Calculated properties

Q: What does r2SCAN give for the (1 0 2) facet of Fe₅SiB₂ (I4/mcm, #140)?
A: The vacuum work function is 4.67 eV.

Task: estimate the r2SCAN result for the (1 0 3) facet of TaFeCo (Imma, #74).
Answer: vacuum work function 4.45 eV

Q: What does r2SCAN give for the (0 1 0) facet of RhBiSb (P2₁/c, #14)?
A: The vacuum work function is 4.51 eV.

Task: estimate the r2SCAN result for the (210) surface of LuNi4As2 (P42/mnm) (no spin).
Answer: vacuum work function 3.89 eV

Task: estimate the r2SCAN result for the (0 0 1) facet of PaV₂Ge₂C (P4/mmm, #123).
Answer: vacuum work function 3.17 eV

Q: What does PBEsol give for the (1 1 2) facet of Ta₃Re₄Al (I4/mmm, #139)?
A: The vacuum work function is 4.52 eV.

Q: What does vdW-DF-cx give for the (1 0 1) facet of titanium tritelluride (P2₁/m, #11)?
A: The vacuum work function is 4.79 eV.

Q: What does r2SCAN give for the (2 1 0) facet of NbFe₂ (Fd3̄m, #227)?
A: The vacuum work function is 3.93 eV.

Task: estimate the r2SCAN result for the (011̄8) facet of TiFeCoSi (R3̄m, #166).
Answer: vacuum work function 4.41 eV

Q: What does r2SCAN give for the (2 2 1) facet of L12 Pt₃Sn (Pm3̄m, #221)?
A: The vacuum work function is 4.89 eV.

Q: What does r2SCAN give for the (1 1 0) facet of L12 Ni₃Ga?
A: The vacuum work function is 4.34 eV.

Q: What does r2SCAN+rVV10 give for the (3 2 1) facet of Th₂InSb (Fm3̄m, #225)?
A: The vacuum work function is 3.50 eV.